Computed values

Ba2VO2F5 (space group P-1) by r2SCAN → single-crystal elastic constant C24 3.2 GPa, single-crystal elastic constant C25 -7.9 GPa, single-crystal elastic constant C26 -1.3 GPa, single-crystal elastic constant C34 8.6 GPa, single-crystal elastic constant C35 0.9 GPa, single-crystal elastic constant C36 -1.6 GPa